Simulation summary

| Formula | Symmetry | System | Theory | Remark | Result |
|---|---|---|---|---|---|
| In2GaAsSb2 | I-4m2, No. 119 | (100) surface plane, film thickness 4.4 Å | r2SCAN | - | computed Eg 1.07 eV |
| Ta4Ga2N | Pbam, No. 55 | neutral tantalum vacancy defect (15-fold site), supercell size: 28 atoms, reference: pure elements | HSE06 | doubtful: it includes the strain energy of another functional's geometry | energy of formation 2.71 eV |
| alpha-cristobalite germanium dioxide | P4_12_12, No. 92 | phosphorus substituting for germanium, 1 out of 8 | LDA | - | substitution energy E_sub 0.32 eV |
| BaIrGe | P2_13, No. 198 | (001) surface plane, film thickness 10.1 Å | r2SCAN | - | mean nearest-neighbour (NN) spacing 2.604 Å; film thickness measured between the outermost atomic centers 9.000 Å; min. internuclear distance 2.323 Å |
| Sr4P2ClBr | P2/m, No. 10 | - | HSE06 | - | shear modulus (VRH average) 19.52 GPa; Young's modulus (Voigt–Reuss–Hill average) 48.63 GPa; Poisson's ratio (Hill) 0.246; longitudinal acoustic velocity (polycrystalline average) 4.062 km s⁻¹; speed of sound (shear waves, polycrystal) 2.358 km s⁻¹; θD from elastic constants 247.4 K |
| TaMoO4 | I4_1md, No. 109 | (100) surface plane, film thickness 6.9 Å | r2SCAN | - | surface formation energy 1.30 J/m² |
| skutterudite LaOs4As12 | - | neutral antisite arsenic on the osmium sublattice, 34 atoms per supercell | r2SCAN | - | avg. 1NN radial relaxation around the defect (+ outward, − inward) 0.150 Å; greatest distance moved by any host atom 0.156 Å |
| BaCaIr2N2 | P-4m2, No. 115 | sodium substituting for calcium, 1 out of 4 | r2SCAN | doubtful | substitution energy E_sub 2.48 eV |
| ordered HfS1.5Se0.5 | P2_1/m, No. 11 | - | HSE06+D3 | - | lattice parameter along the a axis 6.312 Å; length of lattice vector b 3.645 Å; c 12.27 Å; crystallographic density Dx 6.261 g/cc; mean nearest-neighbour (NN) spacing 2.551 Å; lattice angle β of the conventional cell 90.49 ° |
| Ba4TeSe3 | Im-3m | - | PET-OMAD-S (machine-learned potential) | - | formation energy from the elements -1.78 eV/atom |
| Cs4BaCaCl4IBr3 | Amm2, No. 38 | - | MACE-MPA-0 (machine-learned potential) | doubtful: the cell and its end members may not have kept one structure | enthalpy of mixing ΔH_mix from the Amm2 end members Cs4Ca2Cl4IBr3 and Cs4Ba2Cl4IBr3 -4.659 meV/atom |
| NbMoSi2C4 | P3m1, No. 156 | phosphorus substituting for silicon (site 1 of 2), 1 out of 8 | LDA | - | electronic DOS in a window of about ±0.4 eV centered on the Fermi energy 0.466 states/eV per atom |
| RbIn4I5 | I4/m, No. 87 | - | LDA | - | hole effective mass (harmonic mean over directions) 0.416 m_e |
| In3Ga2Al3P8 | Pm, No. 6 | thallium substituting for indium (site 2 of 3), 16.7% Tl doping | r2SCAN | - | computed largest eigenvalue gap in the neighborhood of the Fermi level 1.463 eV; computed energy gap between occupied and unoccupied states 1.463 eV |
| BaCu2P2 | Cmme, No. 67 | tellurium substituting for phosphorus (4-fold site), 1 out of 12 | vdW-DF2 | - | electronic DOS in a window of about ±0.4 eV centered on the Fermi energy 0.369 states/eV per atom |
| Ba2LaNbO6 | C2/m, No. 12 | rubidium substituting for barium, 1 out of 6 | HSE06 | - | computed largest eigenvalue gap in the neighborhood of the Fermi level 4.218 eV; computed energy gap between occupied and unoccupied states 0.112 eV; net spin magnetization integrated over the cell 1 μB; maximum local spin moment 0.416 μB |
| MgCu2Se2 | R-3m, No. 166 | (11-20) surface plane, film thickness 11.7 Å | vdW-DF-cx | doubtful: it includes the strain energy of another functional's geometry | surface formation energy 0.66 J/m² |
| aluminum monoxycarbide (Al2CO) | I-42d, No. 122 | (110) surface plane, film thickness 6.2 Å | PBEsol | - | computed Eg 1.31 eV |
| Fe3CoNi | R3m, No. 160 | - | EAM (force field) | not the ground state | shear modulus (VRH average) 41.25 GPa; Young's modulus (Voigt–Reuss–Hill average) 112.7 GPa; C11 247.0 GPa; C12 103.8 GPa; C13 71.01 GPa; C33 270.8 GPa |
| Pd2AgS3 | P-3m1 | Se substituting for S, 1 in 18 | PET-MAD-S 1.6 (machine-learned potential) | - | substitution energy E_sub 0.07 eV |
| Sr2Cu2HfSe5 | C2/m, No. 12 | (010) surface plane, film thickness 8.0 Å | HSE06 | - | computed Eg 2.27 eV |
| rock-salt scandium monosulfide | Fm-3m, No. 225 | palladium substituting for scandium, 1 out of 16 | r2SCAN | - | electronic DOS in a window of about ±0.4 eV centered on the Fermi energy 0.502 states/eV per atom |
| PtPd12Bi3 | P4/mmm, No. 123 | neutral antisite platinum on the palladium sublattice (site 3 of 5), 32 atoms per supercell | r2SCAN | - | electronic DOS in a window of about ±0.4 eV centered on the Fermi energy 0.710 states/eV per atom |
| CdZnSeTe | Pmn2_1, No. 31 | gallium substituting for zinc, 1 out of 8 | PBEsol | - | substitution energy E_sub 1.02 eV |